First-principles data

Mo1 S4 Te1 [P2/m, #10], biaxially strained by +1% in the (100) plane by r²SCAN -> net spin moment 0.3 μB/atom
Co1 Fe2 [P-3m1, #164], biaxially strained by -3% in the (0001) plane by r²SCAN+rVV10 -> net spin moment 2.4 μB/atom